DFT-PBEsol gives the (11-20) surface of TaFeGe (P63mc) (6.1 Å film) (remark: doubtful) a net moment of 0.31 μB/atom.
DFT-PBEsol gives the (001) face of MnFe<sub>4</sub> (I4/mmm) (thickness t = 21.0 Å) a theoretical band gap of 0.00 eV.